Calculated properties

## Y2Zr2O7 (#12), fluorine-on-oxygen substitution (4-fold site), site fraction 1/21
GGA-PBEsol results
net spin magnetic moment per cell: 1 Bohr magnetons
largest local magnetic moment (spin contribution): 0.158 Bohr magnetons

## C15 EuPt2, cobalt-on-platinum substitution, site fraction 1/16
GGA-PBEsol results
remark: doubtful
net spin magnetic moment per cell: 55.78 Bohr magnetons

## CdGa4O7 (C2/c), Ni substituting for Ga (site 2 of 2), 1 in 8
GGA-PBEsol results
net spin magnetic moment per cell: 3 Bohr magnetons
largest local magnetic moment (spin contribution): 1.805 Bohr magnetons

## 2H-MoTe2, lithium-on-molybdenum substitution, site fraction 1/8
GGA-PBEsol results
remark: doubtful: the moment doesn't fit the electron count, so bands are partly filled on this k-mesh
net spin magnetic moment per cell: 1.89 Bohr magnetons
largest local magnetic moment (spin contribution): 0.617 Bohr magnetons

## LuOBr, tellurium-on-bromine substitution in a sheet, 12.5% Te-doped
GGA-PBEsol results
remark: doubtful: the moment doesn't fit the electron count, so bands are partly filled on this k-mesh
net spin magnetic moment per cell: 0.778 Bohr magnetons
largest local magnetic moment (spin contribution): 0.448 Bohr magnetons

## L12 Pd3Sn, gold-on-tin substitution, 12.5% Au-doped
r2SCAN+rVV10 results
remark: doubtful
net spin magnetic moment per cell: 0.481 Bohr magnetons
largest local magnetic moment (spin contribution): 0.023 Bohr magnetons

## NaBa3SbO6 (#167), neutral barium vacancy, cell size N_atoms = 44
GGA-PBEsol results
net spin magnetic moment per cell: 2 Bohr magnetons
largest local magnetic moment (spin contribution): 0.119 Bohr magnetons

## Zn3S2Se (I-4m2), In substituting for Zn (next to 4 S), 1 in 15
r²SCAN results
net spin magnetic moment per cell: 0.926 Bohr magnetons
largest local magnetic moment (spin contribution): 0.233 Bohr magnetons

## Na2AgTlF6 (#146), lead-on-thallium substitution, site fraction 1/4
DFT-LDA results
net spin magnetic moment per cell: 1 Bohr magnetons
largest local magnetic moment (spin contribution): 0.204 Bohr magnetons

## BiTaO4 (P-1), Sr substituting for Ta (site 1 of 2), 1 in 4
optB88-vdW results
net spin magnetic moment per cell: 0.999 Bohr magnetons
largest local magnetic moment (spin contribution): 0.179 Bohr magnetons

## kyanite (Al2SiO5) (P-1), W substituting for Al (site 1 of 4), 1 in 8
GGA-PBEsol results
net spin magnetic moment per cell: 3 Bohr magnetons
largest local magnetic moment (spin contribution): 1.546 Bohr magnetons

## Rb2Ag2HfS4 (#21), antimony-on-hafnium substitution, site fraction 1/4
GGA-PBEsol results
net spin magnetic moment per cell: 1 Bohr magnetons
largest local magnetic moment (spin contribution): 0.150 Bohr magnetons